Calculated properties

LDA run on LaCo₂As₂ in I4/mmm, +3% (001) biaxial strain finished: density of states at the Fermi level = 0.594 states/eV per atom, spin polarisation near the Fermi level = -27.24 %, largest spin moment on one atom = 0.849 μB, mean in-plane stress, positive in tension = 5.753 GPa